Computed values

We ran DD-PBE0 on HSE06 geometries on Y on Al's site next to Zn on Al's site in α-Al2O3 (space group R-3c) (charge +2, spin 3/2, about C1 symmetry, nucleus: O with 3 Al at 1.90 to 1.96 Å, 2.81 Å from the atom with the most spin) (remark: the ground state is unsure) and found that its Fermi contact hyperfine coupling a_iso of ¹⁷O is -19.4 MHz, its ¹⁷O anisotropic hfi parameter (A∥ − a)/2 is -38.6 MHz, its ¹⁷O quadrupolar coupling constant CQ is -11.8 MHz and its site spin magnetisation (Voronoi-cell integration) is 0.727 electrons.
We ran r2SCAN with semicore states on an O atom (bonded to 4 In at 2.09 to 2.40 Å) in amorphous In-Ga-Zn oxide (In:Ga:Zn = 3:2:1) (defect-free, quenched sample 7) (remark: such values missed their lab check; a learned potential made the glass) and found that its ¹⁷O quadrupolar coupling constant C_Q is -2.22 MHz.
When O-substituted 4H-SiC (P63mc, 2.78% of Si atoms replaced, dopant density 1.3×10²¹ cm⁻³) (neutral dopants in a periodic supercell, hexagonal site with 4 C neighbours, lattice fixed at the undoped host's r2SCAN values, site symmetry m, without spin-orbit coupling) is calculated with HSE06 on r2SCAN geometries (remark: not checked against measurements; another form is close in energy, and other methods may prefer it), the calculated average majority-spin in-gap impurity band energy relative to the VBM is 0.39 eV, the calculated bottom of the majority-spin impurity band in the band gap, measured from the valence band maximum is 0.21 eV, the calculated energy from the top of the valence band to the top of the majority-spin impurity band within the bandgap is 0.69 eV, the majority-spin in-gap impurity band (IB) filling factor is 100 %, the O-projected weight of the in-gap impurity band (majority spin) is 18 % and the contribution of the atoms neighboring O to the majority-spin in-gap impurity band is 45 %.
We ran HSE06 hybrid DFT on Ir at the Sn position in ordered inverse spinel Zn₂SnO₄ (space group P4₁22) and found that its maximum stable charge state, q_max is 2 e and its lowest stable net charge is -1 e.
We ran DD-r2SCAN on Se at the O position in bixbyite In₂O₃ (space group Ia3̄) (total magnetic moment 0 μB for q = +6 and 1 μB for q = +5) (remark: it has rearranged away from the named sites; one charge is never the lowest (negative U); an unsure charge correction; one vibration describes it poorly; from an extrapolated curve; such barriers missed their lab check, and real ones can be far lower) and found that its classical barrier to electron trapping by the defect in charge state +6, from configuration-coordinate curves is 0.01 eV and its Marcus electron-capture barrier, q = +6 is 0.01 eV.
We ran ωB97M-V//ωB97X-D3(BJ) on gas-phase ligand exchange between BH₂CH₃ and SiH₄ to form BH₃ and SiH₃CH₃ (remark: not checked against measurements) and found that its activation enthalpy at 298 K relative to the separated reactants on the singlet surface is 69.2 kJ mol⁻¹.
We ran r2SCAN+rVV10 on a lone Mn ad-atom on Hf(0001) (remark: this method missed its lab check on metal adatoms; the adatom is metastable, as it's lower once it enters or rearranges the surface; the slab's magnetism may be an artefact) and found that its energy change on adsorbing an isolated atom on the surface (negative if bound) is -3.236 eV.
We ran r2SCAN meta-GGA on orthorhombic antipolar ZrO₂ (space group No. 61, Pbca) containing yttrium on 12.5% and tungsten on 6.25% of its cation sites (relaxed lattice parameters and positions (zero stress), one Zr₂₆Y₄W₂O₆₄ SQS, no configurational averaging) (remark: not checked against measurements) and found that its calculated band gap (counting any defect levels) is 2.86 eV.
When the reaction Pb* + F* + HCl(g) → PbCl* + HF(g) at a top Pb atom (originally bonded to 7 F) on β-PbF2(111) (1.35 nm² cell) is calculated with r2SCAN+rVV10 (remark: not checked against measurements; may include a rearrangement of the surface), the reaction energy of the ligand's uptake is -0.44 eV.
We ran DFT (PBEsol) on Ca-doped wurtzite ZnO with Ca on 25% of cation sites ((0001) growth plane, -2% biaxial strain, disorder represented by a single quasi-random Zn₃₆Ca₁₂O₄₈ supercell) (remark: not checked against measurements) and found that its electromechanical coupling coefficient k_t² is 9.6 %.
When interstitial Ta in Ge4SeS3 (space group P-1) (an ordered alloy) is calculated with r2SCAN+rVV10 with HSE06 band edges (remark: a lower state may be missing; a charge may not be stable; unreliable, as a larger cell changes the relaxation energy greatly), the reorganisation energy λ for electron capture by a centre of charge +2 is 0.08 eV.
When a Ga atom (in C2H6Ga; bonded to H and C, and to 2 O of the surface) of the adsorbed product of the step O-GaEt2* → O-GaHEt* + CH2=CH2 (earlier: GaEt3 binds at O-H and loses Et as C2H6) on α-cristobalite SiO2(101) with 4.9 single silanols per nm² (coverage 0.61 per nm²) is calculated with HSE06 ΔSCF on r2SCAN+rVV10 geometries (remark: its lab check passed, but had no case like this; its calibration, in a metal, may not carry over; the product may have lower forms), the BE(Ga 2p3/2) relative to E_vac of the surface prior to adsorption (single-line experimental calibration) is 1123.27 eV.
When I in place of one Si atom 5.1 Å below the Si/Ti-terminated Ti5Si3(0001) surface is calculated with r2SCAN+rVV10 on rescaled rev-vdW-DF2 geometries (remark: the same calculation in rev-vdW-DF2 missed its lab check on pure metals; the slab may have a lower magnetic state; run without spin, though it may be magnetic), the ΔE for host + HI(g) → host with I replacing one Si + ½ H₂(g) + Si(s) is 2.52 eV.
We ran r2SCAN ΔSCF on r2SCAN+rVV10 geometries on a surface O atom (bonded to 2 Hf, and to Mo of the adsorbate; 0.1 Å below the adsorbate-free surface's top heavy atom; O-Hf 2.16 to 2.19 Å, O-adsorbate Mo 1.92 Å) beside the adsorbed product of the step O-H* + O-MoO2Cl* → (O)2MoO2* + HCl (earlier: MoO2Cl2 binds at O-H and loses Cl as HCl) on hydroxylated (001) surface of monoclinic HfO₂ with 7.6 bridging OH groups per nm² (coverage 0.95 × 10¹⁴ cm⁻²) (remark: its lab check passed, but had no case like this; the product may have lower forms) and found that its BE(O 1s) relative to E_vac of the surface prior to adsorption (single-line experimental calibration) is 536.27 eV, its O 1s relative binding energy (substrate line set to zero) is 0.97 eV, its initial-state contribution to the O 1s core-level shift relative to the substrate peak is 0.93 eV and its O 1s core-level shift from the substrate line (final-state part only) is 0.04 eV.
When gas-phase abstraction from TiF₄ by GeH₃ to form TiF₃ and GeH₃F is calculated with ωB97M-V//ωB97X-D3(BJ) (remark: this method missed its lab check on transition metals' reaction enthalpies), the ΔH_rxn at 298 K is 7.0 kJ mol⁻¹, the free enthalpy of reaction ΔrG at 100 °C and 1 bar is 0.8 kJ mol⁻¹, the free enthalpy of reaction ΔrG at 200 °C and 1 bar is -0.6 kJ mol⁻¹, the free enthalpy of reaction ΔrG at 300 °C and 1 bar is -1.8 kJ mol⁻¹ and the free enthalpy of reaction ΔrG at 400 °C and 1 bar is -3.0 kJ mol⁻¹.
We ran r2SCAN meta-GGA on a free-standing 0.7 nm thick (110) film of Nb (space group Im-3m) (3 atomic layers, with 6.4 F atoms/nm² adsorbed in an ordered layer on the top face, 300 K, current along [001]) (remark: not checked against measurements) and found that its ballistic conductance per unit width G/W is 11.7 G₀/nm, its ballistic electrical conductance divided by cross-section area is 1.29 ×10¹⁵ S/m², its per-area ballistic conductance ratio (G/A)/(G/A)_bulk is 0.674, its fraction of bulk conductivity at the same constant scattering time is 0.615 and its ballistic conductance relative to the clean film along the same crystal direction is 0.758.
When a Si dangling bond (backed by three Si, a centre of the Pb family) with added O near the interface of Si₄O₅N₂ layer on Si(001) (Si side of interface 1, d = 0.9 Å) is calculated with HSE06 hybrid DFT (remark: one site in one model; the passivant also bonds to other atoms; its rebonding leaves an atom further out short of a bond), the net spin magnetic moment in charge state +1 is 0.00 μ_B, the shortest bond length of the O atom, to Si, charge state +1 is 1.610 Å and the IAO atomic charge of O for the defect in charge state +1 is -0.93 e.
When a w-AlN(0001) capacitor (Ag(001) electrodes, shorted, V = 0) (single-domain film of 8 cation layers, abrupt interfaces, fcc-Ag coherently strained to the film) is calculated with LDA on r2SCAN+rVV10 geometries (remark: the same calculation in HSE06 missed its lab check; the electrode is strained by up to 7.0%; an electrode reconstructed), the electron barrier height for polarization directed away from the interface is 3.53 eV, the n-type SBH (polarization into the interface) is 2.14 eV, the p-type Schottky barrier with polarisation pointing away from the interface is 0.75 eV and the hole SBH at the interface on the head side of the polarization vector is 2.14 eV.
We ran HSE06 hybrid DFT on Ti at the Hf position in zircon-type HfSiO₄ (total magnetic moment 0 μB for q = 0 and 1 μB for q = -1) and found that its configuration-coordinate difference ΔQ between the q = 0 and q = -1 equilibrium geometries is 1.52 amu^½ Å and its maximum atomic displacement between charge states 0 and -1 is 0.10 Å.
When the reaction OCCH2CC(O)O* → CCH2CC(O)O* + O* on Ir(100) is calculated with rev-vdW-DF2, the oxygen-carbon distance in the activated complex (bond being broken) is 1.89 Å, the magnitude of the imaginary frequency at the transition state in the rigid-slab approximation is 434 cm^-1, the net Bader charge on the adsorbate in the activated complex is -1.44 e and the zero-point energy correction to the forward activation energy is -0.06 eV.
When the reaction Si3H8* → SiH3SiH2* + SiH3* on Si-terminated IrSi(011) (axes b < a < c) precovered with 7.6 Si per nm² (A = 1.57 nm²) is calculated with harmonic transition-state theory on r2SCAN+rVV10//rev-vdW-DF2 (remark: the same calculation in rev-vdW-DF2 missed its lab check on clean surfaces' barriers), the log10(kf/s⁻¹) at 200 °C is 5.4, the log10(kf/s⁻¹) at 300 °C is 6.6, the log10(kf/s⁻¹) at 400 °C is 7.4, the log10 kb (s⁻¹ per site, unit coverages) at 300 °C is -5.0 and the reactive sticking coefficient at 300 °C (log10) is -5.2.
We ran HSE06 hybrid DFT on the As–Be complex (As_Ga–Be_Ga) in GaAs (charge 0, spin 1/2, about Cs symmetry, nucleus: As with 3 Ga at 2.46 to 2.47 Å and 1 As at 2.58 Å, with the most spin) (remark: the isotropic part lacks core polarization; in a test radical the isotropic part was over 25% off the all-electron value) and found that its ⁷⁵As principal hyperfine coupling constant of smallest magnitude is 189 MHz, its principal HFCC A(⁷⁵As), intermediate in magnitude is 190 MHz and its largest-magnitude principal value of the ⁷⁵As hyperfine tensor is 395 MHz.
We ran DFT (PBEsol) on Pca2₁ Hf₀.₅Zr₀.₅O₂ with 3.12% Mg on cation sites, compensated by vacancies on 1.56% of O sites (biaxially strained (+3%) (001) film, single Zr₁₆Hf₁₅MgO₆₃ SQS, coherent polarization reversal through the tetragonal structure) (remark: not checked against measurements; the tetragonal structure is no minimum here, so the path may pass by others) and found that its ΔE between final and initial polarization states, E_final − E_initial, with dopants kept on their original sites is 8.7 meV per formula unit and its Ps along c (ΔP/2) is 38.5 μC/cm².
When H at an interstitial site near the interface between (001)-oriented bixbyite In₂O₃ and an amorphous Al₂O₃ overlayer (on the a-Al₂O₃ side, 1.2 Å from interface 1, bonds: 1 O at charge +1, 2 In at charge -1) is calculated with HSE06 hybrid DFT (remark: one site in one model; a metastable level; its depth differs with its charge; this method missed its lab check), the 0/-1 transition level above the VBM of bixbyite In₂O₃ is 1.78 eV, the transition level below conduction band of bixbyite In2O3 (0/-1) is 0.82 eV, the ε(0/-1) − E_VBM, a-Al₂O₃ is 1.91 eV and the energy from the 0/-1 transition level up to the amorphous Al₂O₃ CBM is 3.53 eV.
We ran G0W0@ωB97X-D3(BJ)//ωB97X-D3(BJ) on gaseous WOCl4(SMe2) (name: tetrachloro(dimethyl sulfide)oxotungsten) (remark: not checked against measurements) and found that its electron binding energy of occupied level 7, numbered downward from the highest with degenerate levels taken together is 12.8 eV, its electron binding energy of occupied level 8, numbered downward from the highest with degenerate levels taken together is 13.1 eV, its electron binding energy of occupied level 9, numbered downward from the highest with degenerate levels taken together is 13.7 eV, its electron binding energy of occupied level 10, numbered downward from the highest with degenerate levels taken together is 13.9 eV, its electron binding energy of occupied level 11, numbered downward from the highest with degenerate levels taken together is 14.5 eV and its electron binding energy of occupied level 12, numbered downward from the highest with degenerate levels taken together is 14.5 eV.
When the reaction Al-O + H2 → Al-H + H-O of one molecule with one Al-O bond in amorphous phase of Al₃O₃N (at one 1.78 Å bond picked for a low product, with the attacked Al bonded to 4 O and 1 N, and the leaving O to 3 Al at angles of 131° and 134° to the bond, with the molecule beside it, before it reacts) is calculated with r2SCAN+rVV10 (remark: a learned potential made the glass), the d(Al–O) between the attacked and leaving atoms is 1.78 Å, the r(Al_attacked–H_mol) for the molecule's attacking atom is 2.58 Å, the d(H_attacking–H_transferred) is 0.75 Å and the distance between the leaving-group oxygen and the transferring hydrogen is 2.29 Å.
We ran r2SCAN ΔSCF on r2SCAN+rVV10 geometries on an F atom (in F3W; bonded to W) of the adsorbed product of the step WF4* → WF3* + F* (earlier: WF6 dissociates at its bond to F, then the fragment gives F to the face) on uncovered (110) face of tungsten (coverage 0.88 × 10¹⁴ cm⁻²) (remark: not checked against measurements; the product may have lower forms) and found that its BE(F 1s) + Φ(adsorbate-free surface) − BE(F 1s, F bonded to W in WF₆ gas) is -5.11 eV, its F 1s BE shift, initial-state part (adsorbate-free surface WF added, reference: F bonded to W in gas-phase WF₆) is -2.64 eV and its electronic relaxation part of the work-function-corrected fluorine 1s XPS shift vs. F attached to W in WF₆ vapour (Φ of the adsorbate-free surface added) is -2.47 eV.
We ran RPBE on r2SCAN geometries on vacancy-assisted Zr migration in Nb₂N (space group P3̄1m) (substitutional on the Nb site, paired with V_Nb) (remark: not checked against measurements) and found that its solute–vacancy binding energy (positive = attractive) is 0.02 eV.
When a Si atom (bonded to 4 O at 1.59 to 1.77 Å; 3.9 Å from the defect's centre; 3.0 Å into the amorphous SiO2 from the interface) at an O vacancy (charge +2; 4.6 Å into the amorphous SiO2 from the interface) in a stack of SiO₂ film on (11̄00)-oriented 4H-SiC is calculated with PBEsol ΔSCF on HSE06 geometries (remark: atoms' shifts narrowly missed their lab check; one small model of the interface; atoms move off their sites; the frozen core made Si's shifts 12% too large in test molecules; includes this model's interface dipole), the core-hole screening component of the silicon 2p XPS shift from the mean peak position inside the 4H-SiC without the defect is 1.25 eV.
We ran r2SCAN+rVV10 on RuO4 adsorbed on bare Pd(111) (coverage 0.95 per nm², intact) and found that its adsorption-induced deformation energy of the surface is 0.06 eV, its ΔE_def of the adsorbate is 0.56 eV, its ΔE_int of the deformed adsorbate and slab is -3.17 eV, its ΔEc,nl on adsorption (nonlocal dispersion term) is -0.45 eV, its change in zero-point energy upon adsorption is -0.01 eV and its highest harmonic vibrational frequency of the adsorbate is 936 cm^-1.
We ran r2SCAN on r2SCAN+rVV10 geometries on a C atom (in C5H7O2; bonded to H and 2 C) of reacted acetylacetone (enol) (split into C5H7O2 (on La) and H (on O)) on bare hexagonal La₂O₃(0001) surface (coverage 0.83 × 10¹⁴ cm⁻²) (remark: other products may be lower) and found that its ground-state q_Bader(C) is 0.02 e.
We ran HSE06 on r2SCAN geometries on an O atom (bonded to 2 In and 1 Ga; 2.73 Å from the defect) at an O vacancy (charge +2; the missing O was bonded to 3 In and 1 Ga; nearest metals In at 2.2 Å, In at 2.3 Å, In at 2.5 Å, Ga at 2.6 Å and Ga at 3.1 Å) in amorphous In-Ga-Zn oxide (In:Ga:Zn = 2:1:3) (remark: such values missed their lab check; a learned potential made the glass) and found that its ¹⁷O quadrupolar coupling constant C_Q is 5.11 MHz.